Computed values

At the rev-vdW-DF2 level, Zr2SnS2Se4 (P3m1, No. 156) (remark: doubtful: the gap is so narrow that the bands may be inverted) shows a direction-averaged hole mass m_h (harmonic mean) of 0.266 m₀. At the HSE06 hybrid DFT level, Hf3TiN2 (Amm2) (-0.5% biaxial strain in the (001) plane) shows a theoretical band gap of 0.00 eV. At the DFT (PBEsol) level, Ag4SnSiS2Te4 (Cm) (+1.2% uniaxial strain along [010]) shows a volume per atom of 27.4 Å^3/atom. At the SevenNet-0 (machine-learned potential) level, Ag9Zn (P4/m, No. 83) shows a lowest zone-center optical phonon frequency (negative if imaginary) of 60.09 1/cm. At the v2-sregTM level, Cs2RuCl2Br4 (I4/mmm, No. 139) shows a magnetization M of 0.22 Bohr magnetons per atom. According to EV93, SiBi4Te7 (P-3m1, No. 164) (remark: doubtful) has a direction-averaged hole mass m_h (harmonic mean) of 0.169 m₀. At the HSE06 hybrid DFT level, TiNi6Ga (P4/mmm) (+3.6% shear strain between [100] and [001]) shows a DOS within ~0.2 eV of E_F of 0.480 states/eV per atom, a total energy per atom referenced to zero strain of 5.981 meV per atom and a shear stress τ of 4.743 GPa. At the SevenNet-0 (machine-learned potential) level, V7Mo (P4/mmm, No. 123) shows a formation enthalpy of -0.05 eV atom⁻¹. According to r2SCAN meta-GGA, Na2InAlS4 (I-4) has an incompressibility of 35 GPa. At the DFT (PBEsol) level, Ru3CoAgAl4 (Fmm2) shows a volume per atom of 13.6 Å^3/atom. At the r2SCAN meta-GGA level, Cu3Au-type Ni3Sn (uniaxial strain ε = +1.2% along [001]) shows a mean Fermi speed of 1.524 10⁵ m/s, a total energy per atom referenced to zero strain of 0.880 meV per atom and a uniaxial normal stress (compression negative) of 2.021 GPa. At the DD-r2SCANH level, GaSbO4 (Pnc2, No. 30) shows a theoretical band gap of 4.00 eV. At the LAK level, LaYAl2O6 (Imm2) (at 12 GPa) shows a theoretical smallest valence-to-conduction band gap at the same k-point of 4.773 eV. At the SevenNet-0 (machine-learned potential) level, CsAgF4 (P4/mmm, No. 123) shows a C44 of 5.04 GPa, a Poisson's ratio (Voigt–Reuss–Hill average) of 0.354, a polycrystalline longitudinal sound velocity of 3.523 km/s, a speed of sound (shear waves, polycrystal) of 1.674 km/s and an elastic Debye temperature θ_D of 207.2 K. According to r2SCAN meta-GGA, TaMoNiAl (F-43m, No. 216) has a cell length a of 6.171 angstrom, a calculated density of 10.25 g cm⁻³, a mean nearest-neighbour distance of 2.672 angstrom, a shortest Mo–X distance (X in the first shell) of 2.672 angstrom and a largest Mo–ligand distance in the first coordination shell of 2.672 angstrom. At the PET-OMat-S (machine-learned potential) level, NbPd6Cu (Amm2) shows an incompressibility of 165 GPa.